Computed values

According to DFT-r2SCAN, the (110) facet of AuCu3-type LuPd₃ has a specific surface energy of 1.77 J/m². At the DFT-r2SCAN level, the (110) facet of NbZn (P4/mmm) shows a specific surface energy of 2.10 J/m².